Simulation summary

## Bi₂CaBa₂ (Cmc2₁)
hybrid DFT (HSE06) results
calculated Eg: 1.4 eV

## MgMn4S8 (R-3m)
hybrid DFT (HSE06) results
calculated Eg: 0.3 eV

## YSc2ZrS4 (P2/m)
DFT (r2SCAN) results
calculated Eg: 0.0 eV

## NdLiP₄O₁₂ (C2/c)
DFT (r2SCAN) results
remark: 4f levels left out
calculated Eg: 6.9 eV

## Rh2HfAl (Fm-3m)
DFT (r2SCAN) results
calculated Eg: 0.0 eV

## HfCr₂KO₈ (C2/m)
hybrid DFT (HSE06) results
calculated Eg: 0.2 eV

## Rh₃FeZn₂O₈ (R3̄m)
hybrid DFT (HSE06) results
calculated Eg: 2.6 eV

## C14H34N12O12S4 (P-1)
hybrid DFT (HSE06) results
calculated Eg: 5.1 eV